Simulation summary

Na7 O28 Ti12 (space group Pm) by r2SCAN meta-GGA -> E$_{form}$ -2.98 eV per atom
As5 S1 Th3 (space group P2$_{1}$/c) by r2SCAN meta-GGA -> K$_{0}$ 89 GPa
Cu1 Ge3 Ni2 (space group P6$_{3}$/mcm) by HSE06 hybrid DFT -> site magnetic moment (max.) 0.18 μ_B, spontaneous magnetization 0.06 T
Al2 O9 Te3 (space group P6$_{3}$/m) by r2SCAN+rVV10 -> STH binding energy 0.61 eV, position of the hole polaron level relative to the valence band edge 1.92 eV
Cs2 Fe1 O4 (space group Pnma) by r2SCAN+U -> volume per atom 21.0 Å^3/atom
Y8(CN2)3N6 (space group P-31m) by HSEsol -> volume per atom 14.5 Å^3/atom
Ge2 O7 Rb2 Si1 (space group Cc) by r2SCAN+rVV10 -> total magnetic moment per atom 0.00 μ_B/atom
Cs1 La2 Te5 Y2 (space group R-3m) by r2SCAN+rVV10 -> E$_{form}$ -1.72 eV per atom
Hf2 Lu1 Os6 (space group R-3m), (10-11) face by r2SCAN meta-GGA -> electron work function 3.72 eV
Al3 B1 C3 (space group R3c) by r2SCAN meta-GGA -> shear modulus 126 GPa, modulus of elasticity 306 GPa [experimental value: Al3 B1 C3 (phase not stated): shear modulus = 64 GPa (ceramic), Young's modulus = 163 GPa (ceramic)]
Ca1 Cl6 Cs2 Ge1 (space group Fm-3m) by HSE06 hybrid DFT -> calculated bandgap 4.73 eV
Nb1 O5 V1 (space group P4/n) by r2SCAN+rVV10 -> theoretical density 4.16 g/cc, energy relative to competing phases -19 meV atom⁻¹, cohesive energy 6.45 eV per atom
H3 K1 Zn1 (space group C2/c) by r2SCAN meta-GGA -> volume per atom 17.3 Å^3/atom
Cd1 Hg1 Pd4 Te12 (space group P-1) by r2SCAN+rVV10 -> shear modulus 22 GPa, modulus of elasticity 59 GPa
Hf16 Mg15 N32 Os1 (space group P-4m2) by r2SCANh -> calculated E$_{gap}$ with SO coupling 1.51 eV, theoretical density 9.08 g/cc, energy relative to competing phases 15 meV atom⁻¹
Y2HfTa2Ge4 (space group P21) by r2SCAN meta-GGA -> shear modulus 83 GPa, modulus of elasticity 207 GPa